First-principles data

Cd4BeSe2S3 [C2] / WC (remark: doubtful: it includes the strain energy of another functional's geometry) / energy of mixing ΔE_mix (reference states: BeCd4Se5 and BeCd4S5, both in space group I-4): 4.263 meV atom⁻¹